MgNiO2 [P4/mmm] by r2SCAN+U → volume per atom 9.2 Å³ per atom
MoSi2N4 [P63/mmc] by r2SCAN → volume per atom 10.4 Å³ per atom
TaNb2AuC2S [R3m, #160] by r2SCAN → volume per atom 14.2 Å³ per atom
Hg2HfSe2 [P-3m1, #164] by r2SCAN+rVV10 → volume per atom 26.9 Å³ per atom
CeGaO3 [Pnma, #62] by r2SCAN+U → volume per atom 11.7 Å³ per atom
Ta7C8 [Fm-3m, #225] by r2SCAN → volume per atom 11.7 Å³ per atom
Li11CuZr4Nb4Te8O48 [P1, #1] by r2SCANh → volume per atom 11.0 Å³ per atom
Ta4Ir5Ga [C2/m, #12] by r2SCAN → volume per atom 15.5 Å³ per atom